DFT (PBEsol) predicts that I replacing Te (I(Te)) (site 1 of 3) in a sheet of Ta2Te3 (on 1 of 18 sublattice sites) (remark: doubtful) has a workfunction of 4.3 eV.
optB88-vdW gives the (110) surface of Nb8In in I4/mmm (6.9 Å film) a workfunction of 4.8 eV.